DFT (PBEsol) gives a (0001)-oriented Cd$_{3}$Gd surface in P6$_{3}$/mmc, hexagonal (4.9 Å film) a mean nearest-neighbour distance of 3.033 angstrom, a slab thickness d between the centres of the outermost atoms of 2.869 angstrom and a shortest nearest-neighbor distance of 3.007 angstrom. DFT (PBEsol) gives the (110) surface of CoNiCu in P4mm (5.2 Å film) a mean nearest-neighbour distance of 2.408 angstrom, a slab thickness d between the centres of the outermost atoms of 3.484 angstrom and a shortest nearest-neighbor distance of 2.356 angstrom. r2SCAN meta-GGA gives the (11-20) surface of FePd3 in R-3m (8.2 Å film) a mean nearest-neighbour distance of 2.563 angstrom, a slab thickness d between the centres of the outermost atoms of 6.779 angstrom and a shortest nearest-neighbor distance of 2.465 angstrom. HSE06 hybrid DFT predicts that a (1 0 0)-oriented silicon disulfide surface in Pna2$_{1}$, orthorhombic (11.7 Å film) has a mean nearest-neighbour distance of 2.074 angstrom, a slab thickness d between the centres of the outermost atoms of 9.428 angstrom and a shortest nearest-neighbor distance of 1.967 angstrom.